| Compound | Space group | Theory | Result |
|---|---|---|---|
| ZnIn2TeS3 | P1, No. 1 | r2SCAN+rVV10 | V_zz(Zn) 1.23 ×10²¹ V/m²; η_Q(Zn) 0.17; Zn NQCC (absolute value) 3.63 MHz; highest zero-field quadrupole resonance frequency of the Zn nuclei 1.08 MHz; V_zz(Te) -27.5 ×10²¹ V/m²; η_Q(Te) 0.40 |
| Hf3Ru3Ge2Si | P-62m, No. 189 | r2SCAN meta-GGA | V_zz(Hf) -7.53 ×10²¹ V/m²; η_Q(Hf) 0.29; Hf NQCC (absolute value) 614 MHz; highest zero-field quadrupole resonance frequency of the Hf nuclei 130 MHz; V_zz(Ru) 1.68 ×10²¹ V/m²; η_Q(Ru) 0.51 |
| Rb3AsO3 | P2_13, No. 198 | r2SCAN meta-GGA | V_zz(As) -20.9 ×10²¹ V/m²; η_Q(As) 0.00; As NQCC (absolute value) 157 MHz; highest zero-field quadrupole resonance frequency of the As nuclei 78.5 MHz; V_zz(O) 9.48 ×10²¹ V/m²; η_Q(O) 0.10 |
| Fr2CeF6 (francium cerium fluoride) | P-3m1, No. 164 | r2SCAN+U | V_zz(Fr) -7.43 ×10²¹ V/m²; η_Q(Fr) 0.00; V_zz(Ce) 12.3 ×10²¹ V/m²; η_Q(Ce) 0.00; V_zz(F) 2.18 ×10²¹ V/m²; η_Q(F) 0.20 |
| Cu3CrTe2S2 | Cmm2, No. 35 | r2SCAN meta-GGA | V_zz(S) -1.06 ×10²¹ V/m²; η_Q(S) 0.79; S NQCC (absolute value) 1.78 MHz; highest zero-field quadrupole resonance frequency of the S nuclei 0.978 MHz |
| CaYAgS3 (calcium yttrium silver sulfide) | C2/m, No. 12 | r2SCAN meta-GGA | V_zz(Y) -0.78 ×10²¹ V/m²; η_Q(Y) 0.84 |
| ScZrTe4 (scandium zirconium telluride) | P2/m, No. 10 | r2SCAN+rVV10 | V_zz(Sc) -1.19 ×10²¹ V/m²; η_Q(Sc) 0.36; Sc NQCC (absolute value) 6.35 MHz; highest zero-field quadrupole resonance frequency of the Sc nuclei 1.34 MHz; V_zz(Zr) -2.81 ×10²¹ V/m²; η_Q(Zr) 0.48 |
| Pt2ZnGa4 intermetallic | R-3m, No. 166 | r2SCAN meta-GGA | V_zz(Zn) -11.7 ×10²¹ V/m²; η_Q(Zn) 0.00; Zn NQCC (absolute value) 34.6 MHz; highest zero-field quadrupole resonance frequency of the Zn nuclei 10.4 MHz |